Cr at the (21-31) twin boundary in hcp Ru, one solute atom per 0.93 nm² by r2SCAN (remark: this method missed its lab check) => lowest segregation energy, referenced to a substitutional site in bulk Ru (negative values favour segregation) -0.30 eV
hydroxylated (0001) surface of hexagonal La$_2$O$_3$ with 10.0 OH groups per nm², C atom (in C6H6N; bonded to H and 2 C; one of 5 alike) of the adsorbed product of the step OH* + aniline → NHPh* + H2O, areal coverage of 0.83 per square nanometer by r2SCAN ΔSCF on r2SCAN+rVV10 geometries (remark: its lab check passed, but had no case like this; one of several forms of this termination; the surface is metastable, as it has a lower form; the product may have lower forms; a little less sure, as it converged slowly) => C 1s binding energy (referenced to the vacuum level of the adsorbate-free surface, calibrated to one measured line) 287.93 eV
a-InZnO (In:Zn = 1:5), Zn atom (bonded to 4 O and 1 H; to 4 O without the defect; 2.12 Å from the defect) at an O vacancy with one H 2.7 Å away (charge -1; as H on metal; the missing O was bonded to 4 Zn; the metals nearest to the vacant site are Zn at 1.6 Å, Zn at 1.7 Å, Zn at 1.7 Å, Zn at 2.8 Å and Zn at 3.1 Å) by r2SCAN (remark: such values missed their lab check; a learned potential made the glass; metals trap two of the electrons, and in HSE06 such forms are almost never as stable as charge +1) => ⁶⁷Zn quadrupolar coupling constant C_Q 28.9 MHz, asymmetry parameter η of the electric field gradient tensor 0.65
wurtzite GaN in P63mc, Be on Ga's site next to Sn on Ga's site, in its lowest form at each charge by DD-r2SCAN (remark: not checked against measurements) => lowest principal value of the force dipole tensor at defect charge q = 0 (positive when it dilates the crystal) -1.5 eV, second-largest principal component of the elastic dipole tensor for charge state 0 (positive if the defect expands the lattice) -1.1 eV, largest principal value of the elastic dipole tensor in charge state 0 (positive for lattice expansion) -0.5 eV
amorphous In-Ga-Zn-O (In:Ga:Zn = 4:1:1), O atom (bonded to 2 In and 1 Ga; 3.82 Å from the defect) at interstitial H (charge -1; as a hydroxyl; nearest metals Zn at 2.3 Å, In at 2.6 Å, In at 2.6 Å, Zn at 2.9 Å and In at 3.0 Å) by r2SCAN (remark: not checked against measurements; a learned potential made the glass; it may ionize in a larger cell; metals trap two of the electrons, and in HSE06 such forms are almost never as stable as charge +1; without the cell's charged background, about 0.2 eV higher per unit of positive charge; with the core hole its sign may differ) => initial-state O 1s binding energy relative to the average for oxygen in the defect-free film -0.35 eV, O 1s binding energy shift without final-state effects, relative to the same atom in the absence of the defect -0.12 eV
single molybdenum atom adsorbed on the Si-terminated (112) facet of C11b-structured MoSi$_2$, as-cleaved surface cell kept, top atoms shifted to the lowest minimum found by PBEsol (remark: not checked against measurements; may depend on the cell's size; uses lower magnetic states in which it wasn't relaxed; this form of the face wouldn't be stable in equilibrium; may not be converged with the cell's size) => effective formation energy E$_f$,eff at T = 300 °C, referenced to the stoichiometric bulk 2.15 eV
surface reaction SiH$_2$N(CH$_3$)$_2$_ads → SiHN(CH$_3$)$_2$_ads + H_ads on Ti$_5$Si$_3$(0001), Si/Ti termination by rev-vdW-DF2 (remark: this method missed its lab check; the program warned about an electronic state) => reaction barrier measured from the adsorbed reactant 0.41 eV
(2×1) reconstruction of clean Si(001), band of the Si-C stretch of CH3 bonded to Si (one mode per cell) at the reacting site after the step SiH3CH3(g) → SiH2CH3* + H* (at the two atoms of one dimer (bare Si and bare Si)), A$_{cell}$ = 2.4 nm² by r2SCAN+rVV10 (remark: not checked against measurements; the product may have lower forms) => infrared intensity per cell for polarization perpendicular to the surface 15 km/mol
theta-Al2O3 in C2/m, Hf on Al's site next to Hf on Al's site, charge +1, spin 1/2, on the Al site with 6 O at a mean 1.93 Å and the Al site with 6 O at a mean 1.93 Å, about Cs symmetry, nucleus: Al with 6 O at 1.83 to 2.05 Å, 3.15 Å from the atom with the most spin by DD-PBE0 on HSE06 geometries (remark: the isotropic part lacks core polarization) => a$_{iso}$(²⁷Al) 7.75 MHz, ²⁷Al anisotropic hyperfine constant b (A∥ = a + 2b) 0.50 MHz
reaction Al(CH$_3$)$_2$Cl* → Al(CH$_3$)Cl* + CH$_3$* on Al/Ni-terminated NiAl(110) precovered with 3.2 CH$_2$CHCH$_2$ per nm², lateral cell area: 0.94 nm² by optB88-vdW//rev-vdW-DF2 (remark: the same calculation in rev-vdW-DF2 missed its lab check on clean surfaces' barriers; the barrier may be too high, as the path starts above the reactants' lowest state; the saddle has no imaginary mode on a rigid slab) => reaction barrier measured from the adsorbed reactant 0.70 eV, E$_{TS}$ − E(gas-phase reactant) -0.44 eV, transition-state destabilization relative to the clean surface, both energies referenced to the gas (positive = less stable) 0.48 eV
reaction Al(acac)Cl2* → Al(acac)Cl* + Cl* on Al-terminated Ni2Al3(10-11), acac: acetylacetonate by harmonic transition-state theory on RPBE//rev-vdW-DF2 => log10 of the forward rate constant in s⁻¹ at 200 °C 11.9, log10 of the forward rate constant in s⁻¹ at 300 °C 12.0, log10 of the forward rate constant in s⁻¹ at 400 °C 12.1, base-10 logarithm of the per-site reverse rate constant in s⁻¹ at 300 °C and unit coverages 8.0, base-10 logarithm of the reactive sticking coefficient at 300 °C 0.0
a Ga vacancy near the interface of Al2SiO5 on GaN(0001), 3.5 Å into the GaN from interface 1, the Ga face, (0001), of GaN against Al2SiO5, at a site bonded to 4 N by HSE06 (remark: one site in one model; the defect moves or rebonds away from this site; this method missed its lab check) => A$_{iso}$(14N) of the atom with the highest spin population, q = +4 68.4 MHz
amorphous In-Ga-Zn oxide (In:Ga:Zn = 3:1:1), In atom (bonded to 6 O; 3.51 Å from the defect) at an O vacancy (charge +2; the missing O was bonded to 2 In and 1 Ga; nearest metals Ga at 2.1 Å, In at 2.2 Å, In at 2.3 Å, In at 3.1 Å and Zn at 3.4 Å) by r2SCAN (remark: not checked against measurements; a learned potential made the glass; without the cell's charged background, about 0.2 eV higher per unit of positive charge; with the core hole its sign may differ) => initial-state In 1s binding energy relative to the average for indium in the defect-free film 0.03 eV, In 1s binding energy shift without final-state effects, relative to the same atom in the absence of the defect 0.13 eV
NbOI$_2$ monolayer (NbOI$_2$ structure type), at +4% strain along the metal-oxygen chain axis with the other axis held, in a form with no polar shift, on the polar form's lattice by HSE06 on r2SCAN+rVV10 geometries (remark: not checked against measurements) => ΔE relative to the polar phase 491.58 meV per 8-atom cell
Ge(100)-(2×1), with one F on each dimer atom, etch step (*Ge)2(*GeF)GeF + HCl(g) → (*Ge)2GeClF + *GeHF (HCl breaking the Ge-Ge dimer bond), 1.28 nm² cell by r2SCAN+rVV10 => dipole change Δμ per cell along the outward surface normal (TS minus starting surface) 0.49 e Å, TS Hirshfeld charge (reacting Cl atom) 0.13 e, TS Hirshfeld charge (reacting H atom) 0.09 e, outward supercell dipole with surface-bound products minus that of the starting surface 0.30 e Å
HfCp(NMe2)3 adsorbed on bare wurtzite ZnO(10-10), molecularly adsorbed at 0.54 per nm² by r2SCAN+rVV10 (remark: partly dissociated, with a bond stretched by over 18%) => shortest bond length between an Hf atom of the adsorbate and an O atom of the surface 2.12 Å, shortest bond length between an N atom of the adsorbate and an Zn atom of the surface 1.98 Å, maximum adsorption-induced Hf–N bond length change 0.393 Å, maximum adsorption-induced Hf–C bond length change -0.068 Å, maximum adsorption-induced C–N bond length change 0.033 Å
a-InGaO (In:Ga = 1:1), O atom (bonded to 2 In and 2 Ga; 2.52 Å from the defect) at an O vacancy holding two H (charge +2; as one H on metal and a hydroxyl; the missing O was bonded to 3 In and 1 Ga; nearest metals In at 2.0 Å, In at 2.2 Å, Ga at 2.4 Å, In at 2.8 Å and In at 3.8 Å) by r2SCAN (remark: such values missed their lab check; a learned potential made the glass) => nuclear quadrupole coupling constant C_Q of ¹⁷O -3.05 MHz, asymmetry parameter η of the electric field gradient tensor 0.71
grain boundary diffusion of Re along the Σ5 (310)[001] symmetric tilt grain boundary in fcc Ir by RPBE (remark: the same calculation in r2SCAN missed its lab check; may depend on the cell's width) => [1$\bar{3}$0] diffusion activation energy, migration plus any defect formation 2.59 eV
gaseous PCl2(hmds), name: (bis(trimethylsilyl)amino)dichlorophosphine by ωB97M-V without VV10//ωB97X-D3(BJ) (remark: not checked against measurements) => electronic contribution to the mean static polarizability 26.8 Å^3
gaseous SiF3(iPr-amd), name: (N,N'-diisopropylacetamidinato)trifluorosilane by ωB97M-V//ωB97X-D3(BJ) => contribution of nitrogen 2p atomic orbitals to the molecular orbital that loses an electron on vertical ionization 82 %, contribution of carbon 2p atomic orbitals to the molecular orbital that loses an electron on vertical ionization 11 %, r$_{rms}$ (ionized orbital, vertical ionization) 1.9 Å
amorphous In-Ga-Zn-O (In:Ga:Zn = 1:4:1), O atom (bonded to 3 Ga; 2.69 Å from the defect) at an O vacancy holding one H (charge -1; as H on metal; the missing O was bonded to 1 In and 2 Ga; nearest metals In at 1.7 Å, Ga at 1.9 Å, Ga at 1.9 Å, Ga at 3.2 Å and Ga at 3.6 Å) by r2SCAN (remark: not checked against measurements; a learned potential made the glass; metals trap two of the electrons, and in HSE06 such forms are almost never as stable as charge +1; without the cell's charged background, about 0.2 eV higher per unit of positive charge; with the core hole its sign may differ) => initial-state O 1s binding energy relative to the average for oxygen in the defect-free film 0.47 eV, O 1s binding energy shift without final-state effects, relative to the same atom in the absence of the defect 0.12 eV
antiferrodistortive strontium titanium trioxide, point defect $\mathrm{Ir_{Ti}}$, N↑ − N↓ equivalent to 2 μB at q = +1 and 1 μB at q = 0 by r2SCAN (remark: depends on the cell's size; may include a distortion of the host itself; such energies were too low in their lab check) => vertical emission energy for radiative capture of an electron by the defect in charge state +1 0.45 eV, vertical defect-to-conduction-band transition energy, initial charge 0 1.90 eV, vertical PL energy, valence band hole captured by the defect at q = 0 0.40 eV, Franck-Condon photoionization energy for hole release from charge +1 1.85 eV
a shorted capacitor of polar (Pca21) Hf0.5Zr0.5O2 (001) between O-ended RuO2(100) electrodes, 8 cation planes thick, ordered alloy, rutile RuO2 strained to fit the film, abrupt single-domain model, polarization counted from cubic fluorite, with 1/2 O removed and 1/2 F added for each outermost cation at its top interface, polarized away from the top interface by PBEsol on r2SCAN+rVV10 geometries (remark: not checked against measurements; sensitive to spin) => out-of-plane electric field E$_z$ inside the film (negative if antiparallel to P) -5.8 MV/cm
platinum dialuminide (PtAl$_2$) in Fm$\bar{3}$m, one I atom captured by the Pt monovacancy, I coordinated by 8 Al, vacancy formation energy included, I referenced to I2 gas and removed Pt to elemental Pt by r2SCAN (remark: not checked against measurements) => heat of solution without zero-point correction 3.42 eV, heat of solution with zero-point correction 3.43 eV
the reaction Si3H8* → SiH3SiH2SiH2* + H* on Si-terminated Mo3Si(110) precovered with 17.0 O per nm², 1.35 nm² cell by harmonic transition-state theory on r2SCAN+rVV10//rev-vdW-DF2 (remark: the same calculation in rev-vdW-DF2 missed its lab check on clean surfaces' barriers; the surface itself rearranges; the layer rearranges into a lower form than its reference; an adsorbed state may be short-lived; it may split as it lands; the layer has a lower arrangement that the search missed; counts from the reactant's rearranged layer; the top may be too high, as its layer is in a higher form than the reactant's; the search may have missed a lower arrangement of the layer; may include a further rebuilding of the surface; a lower path, on which other bonds change too, may exist) => log10 of the forward rate constant in s⁻¹ at 200 °C 0.4, log10 of the forward rate constant in s⁻¹ at 300 °C 2.5, log10 of the forward rate constant in s⁻¹ at 400 °C 4.0
the reaction CHCCO* → CHC* + CO* on Rh(100) by rev-vdW-DF2 (remark: this method missed its lab check) => reaction barrier measured from the adsorbed reactant 0.43 eV
fluorinated monoclinic HfO2(001), with 7.6 bridging F per nm², after adsorbing 5.7 HF per nm², reaction HF(g) → HF(surface, split or whole), 1.05 nm² cell by HSE06//r2SCAN+rVV10 (remark: not checked against measurements; a rebuilt layer, which a real surface needn't reach; the starting surface has a lower form) => coverage-averaged reaction energy, 0 → this coverage -1.26 eV, ΔE$_r$ averaged over the coverage interval starting at 3.8 nm⁻² and ending at this coverage -0.89 eV
gas-phase dissociative ionization e⁻ + CoCp(SMe2) → Co(SMe2)⁺ + Cp + 2 e⁻ by PBE0-D3(BJ)//ωB97X-D3(BJ) (remark: not checked against measurements) => 0 K thermochemical limit for the reaction 9.29 eV
near-surface N out-diffusion in W(100), 1.2 N/nm², most stable site at 2.15–4.3 Å depth → most stable site at depth ≤ 2.15 Å by RPBE on rescaled rev-vdW-DF2 geometries (remark: the same calculation in rev-vdW-DF2 missed its lab check) => overall energy barrier without zero-point correction 0.77 eV
ordinary near-interface As–As bond in Al$_2$O$_3$/GaAs(001) (As-terminated substrate), 1.0 Å into the GaAs from interface 1, the upper As-terminated (001) face of GaAs against Al2O3, total charge 0, reaction: As-As + NH3 → As-NH2 + H-As by RPBE (remark: one path at one site in one model; not checked against measurements) => energy barrier from the initial state to the transition state 1.73 eV
Pb at the Cu(111)/TiN(111) coincidence interface with N-terminated TiN, Γ = 1/0.66 atoms/nm², 4:3 interface supercell, twisted by 30°, TiN lattice strained -2.4% and -2.4% by RPBE (remark: the same calculation in r2SCAN missed its lab check; an idealized interface, with no sites tried inside the TiN) => change in Griffith work of interfacial separation per solute atom (Rice-Wang, negative if embrittling), solute on the copper fracture surface -2.02 eV
cubic diamond (carbon), point defect $\mathrm{Se_{C}}$, net charge: +1, unpaired electrons: 1, free-carrier scattering omitted by PBEsol (partly with r2SCAN force constants) + T-matrix and Boltzmann transport (remark: the same calculation in r2SCAN missed its lab check on dopants that give free carriers; leaves out scattering by the defect's spin or reorientation; from a small supercell, whose images affect the defect strongly) => concentration of defects at which the phonon thermal conductivity at room temperature falls by 10% 7.5e+17 cm^-3, concentration of defects at which the phonon thermal conductivity at room temperature falls by 50% 1.1e+19 cm^-3